Simulation summary

compound, system, method, remark, Cu 2p3/2 XPS peak position on a Fermi-referenced binding-energy scale calibrated with one measured line [eV], Cu 2p3/2 binding energy shift relative to the substrate peak [eV]
clean (111) surface of copper, "surface Cu atom (bonded to 9 Cu, and to Si of the adsorbate; level with the adsorbate-free surface's top heavy atom; one of 2 alike) beside intact adsorbed SiH3, coverage 1.14 per nm²", RPBE ΔSCF on r2SCAN+rVV10 geometries, "its lab check passed, but had no case like this", 932.84, 0.03